First-principles data

HSE predicts that wurtzite Al0.67Sc0.33N with Be on 18.8% of the cation sites and compensating vacancies on 6.25% of the N sites (stress-free, one quasi-random Al23Sc16Be9N45 cell, single domain) (remark: the same calculation in r2SCAN+rVV10 missed its lab check) has a piezoelectric strain coefficient d33 of 30.8 pm/V, a piezoelectric strain coefficient d31 of -10.8 pm/V, a piezoelectric strain coefficient d15 of -0.7 pm/V and an effective piezoelectric coefficient d33,f of a clamped film along c of 15.92 pm/V.
PBEsol + Boltzmann transport with a constant relaxation time gives C36 Laves phase TiCr2 (r2SCAN structure) (remark: the same calculation in r2SCAN missed its lab check on Hall coefficients for a constant mean free path; the mean Hall coefficient's sign depends on the scattering that is assumed) a 295 K ordinary Hall coeff. (low field, B along a, − for electrons, + for holes) of 0.897 ×10⁻¹⁰ m³/C, a 295 K low-field ordinary Hall coefficient (B along c, electrons negative, holes positive) of 4.91 ×10⁻¹⁰ m³/C and a direction-averaged initial slope dρ_H/dB of the ordinary Hall resistivity at 295 K (negative if electron-like) of 2.23 ×10⁻¹⁰ m³/C.
HSE06 at r²SCAN's lattice predicts that a F(N)-Va(Ga) pair in α-GaN (charge 0, C1 but nearly Cs symmetry, atom: the defect's F, with 3 Ga as neighbours) has an Einstein frequency along the stiffest axis (all other atoms fixed) of 297 1/cm.
r²SCAN+rVV10 gives Zr(OMe)4 adsorbed on hydroxylated α-Al2O3(0001), with 15.3 bridging OH per nm² (coverage 0.73 per nm², intact) (remark: not checked against measurements; counts from the monomer, though the vapour can be largely dimers) an Ead (negative values indicate attraction to the surface) of -1.95 eV.
r²SCAN with HSE06 band edges predicts that K on C's site in 3C-SiC in F-43m (in the growth that favours it most, with chemical potentials relative to the elements of -0.28 eV for K and -0.59 eV for C) (remark: not converged with the cell's size; not checked against measurements) has a ΔEf(q = +2) with the Fermi energy at the VBM of 7.48 eV, a ΔEf(q = +1) with the Fermi energy at the VBM of 9.11 eV and a ΔEf(q = 0) with the Fermi energy at the VBM of 11.26 eV.
optB88-vdW//rev-vdW-DF2 predicts that the overall reaction Ni(CO)4 (g) + Si2H6 (g) → NiSi2 (s) + 4CO (g) + 3H2 (g) (remark: this method missed its lab check, putting depositions too far uphill) has an electronic energy change of the reaction, ΔE of 1.51 eV, a free energy of reaction, ΔGr, at 200 °C and a partial pressure of 1 bar for each gas of -1.64 eV, a free energy of reaction, ΔGr, at 300 °C and a partial pressure of 1 bar for each gas of -2.23 eV and a free energy of reaction, ΔGr, at 400 °C and a partial pressure of 1 bar for each gas of -2.82 eV.
r²SCAN gives an O atom (bonded to 2 In, 1 Ga and 1 Zn; 2.97 Å from the defect) at an O vacancy holding one H (charge -1; as H on metal; the missing O was bonded to 3 In and 1 Zn; nearest metals Ga at 1.6 Å, In at 1.7 Å, In at 2.4 Å, Zn at 3.0 Å and In at 3.6 Å) in amorphous In-Ga-Zn-O (In:Ga:Zn = 2:1:1) (remark: not checked against measurements; a learned potential made the glass; metals trap two of the electrons, and in HSE06 such forms are almost never as stable as charge +1; without the cell's charged background, about 0.2 eV higher per unit of positive charge; with the core hole its sign may differ) an initial-state O 1s core-level binding energy shift relative to the O average in the defect-free film of 0.28 eV and an initial-state oxygen 1s core-electron binding energy minus that of the same atom without the defect of -0.11 eV.
transition-state theory on RPBE//r²SCAN+rVV10 predicts that the etch step (*Si)2SiF2 + HF(g) → (*Si)SiF3 + *SiH (HF breaking the Si-Si back bond; once the site has reacted with 1 F2) on (2×1) Si0.5Ge0.5(100) with one fluorine atom chemisorbed on each atom of the surface dimers (at the Si that starts bonded to F at 1.59, F at 1.59, Si at 2.33 and Si at 2.34 Å, whose 2.34 Å bond breaks, 1.22 nm² cell) (remark: r2SCAN+rVV10 missed its lab check on barriers; one random arrangement of the alloy) has a log₁₀ of the barrier-crossing rate (s⁻¹ per free site) from the gas phase at 25 °C and 1 Torr of -21.6, a log₁₀ of the barrier-crossing rate (s⁻¹ per free site) from the gas phase at 250 °C and 1 Torr of -11.3 and a log₁₀ of the barrier-crossing rate (s⁻¹ per free site) from the gas phase at 600 °C and 1 Torr of -5.8.
r²SCAN gives an O atom (bonded to 1 In, 2 Ga and 1 Zn; 2.82 Å from the defect) at an O vacancy (charge +2; the missing O was bonded to 2 In, 1 Ga and 1 Zn; nearest metals In at 2.3 Å, Zn at 2.4 Å, In at 2.4 Å, Ga at 2.7 Å and Zn at 3.2 Å) in amorphous InGaZnO4 quenched at 3 K/ps (remark: such values missed their lab check; a learned potential made the glass) a ¹⁷O C_Q of -3.55 MHz and a quadrupolar asymmetry parameter ηQ of 0.55.
PBE0-D3(BJ)/SMD//B3LYP-D4 with 12 explicit outer waters gives [Hf(OH)4(H2O)2](aq) + HF ⇌ [HfF(OH)3(H2O)3](aq) (remark: not checked against measurements, and ωB97M-V/SMD's mean absolute error on binding constants is 1.8 log units) a log10 equilibrium constant (25 °C) of 5.4.
LAK on r²SCAN geometries predicts that a Ga atom (neighbours O at 1.84, 1.85, 1.86 and 1.89 Å; nearest metal Ga at 3.28 Å; 3.02 Å from the defect) at interstitial H (charge 0; as unbonded H; nearest metals Ga at 2.2 Å, Ga at 2.9 Å, Ga at 3.0 Å, Ga at 3.1 Å and Ga at 3.1 Å) in amorphous indium gallium oxide with an atomic In:Ga ratio of 1:5 (remark: a learned potential made the glass; the isotropic part lacks core polarization; this form is never the stable one in HSE06) has an isotropic ⁶⁹Ga hyperfine interaction A_iso of -12.1 MHz, a ⁶⁹Ga principal hyperfine coupling (smallest in magnitude) of -11.5 MHz, an intermediate-magnitude principal value of the ⁶⁹Ga hyperfine tensor of -12.3 MHz and a principal ⁶⁹Ga HFCC (largest in magnitude) of -12.4 MHz.
RPBE//rev-vdW-DF2 gives BH2Cl adsorbed on the Rh(211) surface (remark: the same calculation in rev-vdW-DF2 missed its lab check) an adsorption energy, with more negative values meaning stronger binding of -1.60 eV and a formation energy relative to BH3(g), HCl(g) and H2(g) of -2.48 eV.